At the HSE06-D3//r2SCAN+rVV10 level, AsH3 adsorbed on β-Si3N4(0001) with 6.0 F and 6.0 NH per nm² (coverage 0.67 per nm², intact) (remark: not checked against measurements) shows an adsorption energy (negative if bound) of -0.37 eV.